DFT results

Within DFT-PBE, Mg2Cd4ZnS7 in #166 (+2% biaxial strain in the (0001) plane, other dimensions held) is found to have a calculated band gap of 0.5 eV.